Simulation summary

With GGA-PBEsol, we obtain for vacancy-compensated Ga-doped Pca2₁ Hf0.5Zr0.5O2, Ga on 12.5% of cation sites and vacancies on 3.12% of O sites (relaxed lattice parameters and positions (zero stress), one Hf14Zr14Ga4O62 SQS, no configurational averaging) (remark: not checked against measurements) a bulk modulus (Voigt–Reuss–Hill average) of 185 GPa and a Hill shear modulus, GH of 80 GPa.